DFT results

| compound | symmetry | case | theory | remark | result |
|---|---|---|---|---|---|
| TiPbLi$_{2}$O$_{4}$ | #119 | at 6 GPa | PET-OMat-S+D3(BJ) (machine-learned potential) | - | volume 11.8 Å³ per atom |
| SnCsBrI$_{2}$ perovskite | #123 | - | rev-vdW-DF2 | - | volume 46.4 Å³ per atom |
| AlGaN2 | R-3m | - | HSE06@PBE | - | calculated band gap 3.36 eV |
| Ru$_{3}$ScC | #221 | - | PET-OMat-S (machine-learned potential) | without LO-TO splitting | highest zone-center phonon frequency 507 cm⁻¹ |
| VZrS$_{4}$ | - | sheet | PBE | - | net magnetic moment 0.17 μB per atom |
| Li$_{4}$Ag$_{3}$NaS$_{4}$ | #215 | - | MS2 | - | hole mass (harmonic mean over directions) 0.531 m_e |
| BiInZnNi | #156 | +0.5% biaxial strain in the (0001) plane | PET-MAD-S 1.6 (machine-learned potential) | - | energy relative to the unstrained cell 0.409 meV/atom; mean in-plane stress, positive in tension 0.636 GPa |
| Pb$_{2}$Cs$_{2}$Cl$_{3}$Br$_{3}$ | #25 | - | SevenNet-l3i5 (machine-learned potential) | - | formation energy -1.48 eV per atom |